First-principles data

Mg$_2$In$_2$Se$_3$Te$_2$ in P$\bar{3}$m1
functional: rev-vdW-DF2
frequency of the lowest Γ-point optical mode (negative values denote imaginary frequencies): 25.72 1/cm

GeSi7C8 in R3m
functional: DFT (PBEsol)
average volume per atom: 10.5 A^3/atom

Mg4TaPN6 in Cm
functional: RPA@r2SCAN
formation enthalpy: -1.07 eV atom⁻¹

ZrCuSn in P6$_3$mc
functional: PET-OMAD-S (machine-learned potential)
bulk modulus K: 110 GPa

Sc$_2$AlN$_3$ in P2$_1$/m
functional: WC
remark: doubtful
CBM effective mass: 0.30 m_e

Ga$_3$SeS in P2/m
functional: optB88-vdW
average volume per atom: 21.2 A^3/atom

TiWCoCu in Pmmm
functional: hybrid DFT (HSE06)
average volume per atom: 13.1 A^3/atom

Li$_2$InGaSe$_4$ in I$\bar{4}$2m
functional: r2SCANh
calculated smallest valence-to-conduction band gap at the same k-point: 2.345 eV

CaCuO2 in Cmmm
functional: DFT-LDA
mean density of states in a window of roughly ±0.4 eV centred on E$_F$: 0.198 states/eV per atom

CdBe$_4$S$_2$Se$_3$ in Imm2, +3% strain along the [010] axis, no transverse cell relaxation
functional: SCAN+rVV10
calculated smallest valence-to-conduction band gap at the same k-point: 2.588 eV

PdCu$_6$Zn in P4/mmm
functional: DFT (PBEsol)
C$_{33}$: 204.1 GPa
C$_{44}$: 89.88 GPa
Poisson's ratio (Voigt–Reuss–Hill average): 0.342
longitudinal wave speed c$_L$ in a polycrystal: 5.041 km/s
isotropic aggregate V$_S$: 2.470 km/s
θ$_D$ from elastic constants: 360.8 K

Ba$_6$In$_4$AsP$_7$ in P1
functional: DFT (r2SCAN)
average volume per atom: 30.7 A^3/atom

Ba2Au4ZnGaIn2 in C222, +2% biaxial strain in the (001) plane
functional: DFT (PBEsol)
remark: doubtful
mean density of states in a window of roughly ±0.2 eV centred on E$_F$: 0.534 states/eV per atom

SrZn$_2$O$_3$ in Immm
functional: DD-r2SCANH
calculated bandgap energy: 4.02 eV

CsCaCl3 in P4/mbm
functional: r2SCAN+D4+SOC
average volume per atom: 31.3 A^3/atom

CaNi2Cd in R-3m, on the lattice of BaNi2Cd
functional: TM
mean density of states in a window of roughly ±0.2 eV centred on E$_F$: 0.686 states/eV per atom
average electron speed at the Fermi level: 4.106 10⁵ m/s

Hg$_6$S$_2$Te$_3$Se in P1
functional: HISS
calculated bandgap energy: 0.31 eV

In4AuSb5 in Imm2
functional: r2SCAN+D3(BJ)
mean density of states in a window of roughly ±0.4 eV centred on E$_F$: 0.409 states/eV per atom

B$_2$Al$_3$N$_3$P$_2$ in R3m
functional: r2SCAN+SOC
formation enthalpy: -0.58 eV atom⁻¹

Ba$_2$AgAu$_4$Sb$_3$ in P$\bar{4}$m2
functional: PET-OMAD-S (machine-learned potential)
formation enthalpy: -0.55 eV atom⁻¹

MnRe$_3$Ga$_4$Si$_4$ in I4mm
functional: HISS
remark: doubtful
direction-averaged hole mass m$_h$ (harmonic mean): 0.289 m_e

In$_3$GaP$_4$ in P$\bar{4}$3m
functional: DFT (r2SCAN)
remark: doubtful
mean κ$_{lat}$ of the monoisotopic crystal at T = 300 K: 54.19 W/m·K

PbSn2ZnS4 in Cm
functional: PET-MAD-S 1.6 (machine-learned potential)
Voigt–Reuss–Hill shear modulus: 14.31 GPa
VRH Young's modulus: 36.08 GPa
Poisson's ratio (Voigt–Reuss–Hill average): 0.261
longitudinal wave speed c$_L$ in a polycrystal: 2.928 km/s
isotropic aggregate V$_S$: 1.665 km/s
θ$_D$ from elastic constants: 186.8 K

KMgCuSe$_2$ in P2/c, at p = 2 GPa
functional: DFT (PBEsol)
low-frequency dielectric constant: 11.5